Computed values

## PbFCl-type europium oxychloride
the free ion's multiplets results
free-ion μ_eff of the f ion at 300 K: 3.1 μ_B

## LaEuO2S in P3m1
the free ion's multiplets results
free-ion μ_eff of the f ion at 300 K: 3.1 μ_B

## europium oxysulfate in C2/c
the free ion's multiplets results
free-ion μ_eff of the f ion at 300 K: 3.1 μ_B

## Sm3Bi in Pm-3m
the free ion's multiplets results
free-ion μ_eff of the f ion at 300 K: 1.6 μ_B

## U2AsP in R-3m
the free ion's multiplets results
free-ion μ_eff of the f ion at 300 K: 3.7 μ_B

## Sm5ZnBi3 in P63/mcm
the free ion's multiplets results
free-ion μ_eff of the f ion at 300 K: 1.6 μ_B

## cubic perovskite CsYbF3 in Pm-3m
the free ion's multiplets results
free-ion μ_eff of the f ion at 300 K: 0.00 μ_B

## EuHfSbO6 in P312
the free ion's multiplets results
free-ion μ_eff of the f ion at 300 K: 3.1 μ_B

## scheelite-type ytterbium arsenate
the free ion's multiplets results
free-ion μ_eff of the f ion at 300 K: 4.5 μ_B

## NpNi5 in P6/mmm
the free ion's multiplets results
free-ion μ_eff of the f ion at 300 K: 3.8 μ_B

## UWC2 in Pnma
the free ion's multiplets results
free-ion μ_eff of the f ion at 300 K: 3.7 μ_B

## Ba2EuTaO6 in R-3
the free ion's multiplets results
free-ion μ_eff of the f ion at 300 K: 3.1 μ_B

## Eu2O2Se in P-3m1
the free ion's multiplets results
free-ion μ_eff of the f ion at 300 K: 3.1 μ_B

## KYbSi2O6 in C2/c
the free ion's multiplets results
free-ion μ_eff of the f ion at 300 K: 4.5 μ_B

## EuMg2As2 in P-3m1
the free ion's multiplets results
free-ion μ_eff of the f ion at 300 K: 7.9 μ_B

## EuAlTeO6 in P312
the free ion's multiplets results
free-ion μ_eff of the f ion at 300 K: 3.1 μ_B

## UNbN2 in R-3m
the free ion's multiplets results
free-ion μ_eff of the f ion at 300 K: 3.7 μ_B

## Sm3Ir2Si2 in Cmcm
the free ion's multiplets results
free-ion μ_eff of the f ion at 300 K: 1.6 μ_B

## U2W3Si4 in P2_1/c
the free ion's multiplets results
free-ion μ_eff of the f ion at 300 K: 3.7 μ_B

## Sm3Tl5 in Cmcm
the free ion's multiplets results
free-ion μ_eff of the f ion at 300 K: 1.6 μ_B

## YbAl2O4Cl in P4/mmm
the free ion's multiplets results
free-ion μ_eff of the f ion at 300 K: 4.5 μ_B

## EuBiO2Br2 in P4mm
the free ion's multiplets results
free-ion μ_eff of the f ion at 300 K: 3.1 μ_B

## PuCoC2 in Amm2
the free ion's multiplets results
free-ion μ_eff of the f ion at 300 K: 1.4 μ_B

## GdAu2In in Fm-3m
the free ion's multiplets results
free-ion μ_eff of the f ion at 300 K: 7.9 μ_B